DFT results

compound & symmetry & theory & result \\
\hline
monoclinic Ba$_2$Ag$_2$Ga & C2/m, #12 & DFT (r2SCAN) & C11 40.8 GPa; C12 22.8 GPa; C13 20.2 GPa; C22 48.6 GPa; C23 21.3 GPa; C33 41.4 GPa \\
Ti2Fe3Pt4 & C2/m & DFT (r2SCAN) & worst-axis resistivity scaling figure of merit ρ$_0$ × λ 21.5 ×10⁻¹⁶ Ω m²; transport spin polarization P$_t$ 13 % \\
tetragonal NbAgAu$_4$ & P4/mmm, #123 & DFT (r2SCAN) & V/N 17 Å³ per atom \\
cubic Rh$_2$Zn$_{11}$ & I-43m, #217 & DFT (r2SCAN) & Rh–Zn nearest-neighbor distance 2.58 Å; shortest Zn–Zn bond length 2.59 Å \\